r²SCAN+rVV10 gives an F atom (in F3Si; bonded to Si, and to Si of the surface) of reacted SiF4 (split into F3Si (on N and Si) and F (on Si)) on bare (0001) β-Si3N4 (0.67 nm⁻² coverage) (remark: the surface is metastable, as it has a lower form; other products may be lower) a F-Si bond distance of 1.68 Å, a F–Si bond length to the surface of 1.84 Å and a vertical distance above the highest heavy atom of the adsorbate-free surface of 1.1 Å.